Computed values

crystal; case; theory; C–H distance in the transition state, breaking bond [Å]; forming H-O bond distance at the TS [Å]; magnitude of the imaginary frequency at the transition state in the rigid-slab approximation [cm⁻¹]; net Bader charge on the adsorbate in the activated complex [e]; ZPE correction to E_a,fwd [eV]
reaction Ru(cymene)(chd)* + O* → Ru(cyclo[C(CH(CH3)2)CHCHC(CH2)CHCH])(chd)* + OH* on Ru(0001) precovered with 5.0 O per nm²; 1.59 nm² cell, chd: 1,3-cyclohexadiene, cymene: p-cymene; rev-vdW-DF2; 1.38; 1.41; 1412; -0.59; -0.22